DFT results

bare (0001)-oriented ruthenium surface, reacted SiH2Cl2 (split into Cl2Si (on Ru) and 2 × H (on Ru)), 0.99 nm⁻² coverage by r²SCAN on r²SCAN+rVV10 geometries (remark: other products may be lower) -> work function with the adsorbate present 5.16 eV
bare (111)-oriented iridium surface, intact adsorbed SiMe3(NMe2), 0.98 nm⁻² coverage by r²SCAN on r²SCAN+rVV10 geometries -> work function with the adsorbate present 3.98 eV
bare (111)-oriented copper surface, reacted Fe(CO)5 (split into C4FeO4 (on Cu) and CO (on Cu)), 1.14 nm⁻² coverage by r²SCAN on r²SCAN+rVV10 geometries (remark: other products may be lower) -> work function with the adsorbate present 5.48 eV
bare (110)-oriented molybdenum surface, intact adsorbed 1,2,4-triazole, 0.89 nm⁻² coverage by r²SCAN on r²SCAN+rVV10 geometries -> work function with the adsorbate present 4.05 eV
bare Rh(111), intact adsorbed AlMe2Cl, coverage 1.01 per nm² by r²SCAN on r²SCAN+rVV10 geometries (remark: partly dissociated, with a bond stretched by over 18%; at best metastable, as a reacted form is lower) -> work function with the adsorbate present 4.87 eV
pristine TiN(100), intact adsorbed SiMe2(NMe2)2, 0.86 nm⁻² coverage by r²SCAN on r²SCAN+rVV10 geometries -> work function with the adsorbate present 1.79 eV
bare (110)-oriented tungsten surface, adsorbed product of the step CoCp(CO)2 → Co(C5H5)(CO)* + CO*, 0.88 nm⁻² coverage by r²SCAN on r²SCAN+rVV10 geometries (remark: the product may have lower forms) -> work function with the adsorbate present 4.39 eV
bare Co(0001), reacted GaMe3 (split into CH3Ga (on Co) and 2 × CH3 (on Co)), coverage 1.19 per nm² by r²SCAN on r²SCAN+rVV10 geometries (remark: other products may be lower) -> work function with the adsorbate present 3.91 eV